Simulation summary

Compound & Symmetry & Method & Result \\
\hline
trigonal Ga$_4$AlBP$_6$ & #156 & GFN1-xTB (tight binding) & C$_{44}$ 36.69 GPa; VRH Poisson's ratio 0.286; Vickers hardness (empirical model) 5.854 GPa; v$_L$ (polycrystal) 6.194 km s⁻¹; transverse sound velocity v$_t$ of the polycrystalline aggregate 3.388 km s⁻¹; Debye temperature Θ$_D$ from the average sound velocity 410.4 K \\
rhombohedral CdHg$_2$Zn$_2$Se$_5$ & #160 & MACE-MPA-0+D3(BJ) (machine-learned potential) & C$_{44}$ 10.89 GPa; VRH Poisson's ratio 0.374; v$_L$ (polycrystal) 3.282 km s⁻¹; transverse sound velocity v$_t$ of the polycrystalline aggregate 1.472 km s⁻¹; Debye temperature Θ$_D$ from the average sound velocity 165.7 K \\
rhombohedral Mg$_3$Y$_4$Sn & #166 & PET-OMAD-S (machine-learned potential) & C$_{44}$ 20.83 GPa; VRH Poisson's ratio 0.293; v$_L$ (polycrystal) 4.163 km s⁻¹; transverse sound velocity v$_t$ of the polycrystalline aggregate 2.253 km s⁻¹; Debye temperature Θ$_D$ from the average sound velocity 252.9 K \\
tetragonal LaNiRuSi$_2$ & #129 & PET-OMat-S (machine-learned potential) & C$_{44}$ 67.87 GPa; VRH Poisson's ratio 0.293; v$_L$ (polycrystal) 5.413 km s⁻¹; transverse sound velocity v$_t$ of the polycrystalline aggregate 2.927 km s⁻¹; Debye temperature Θ$_D$ from the average sound velocity 378.4 K \\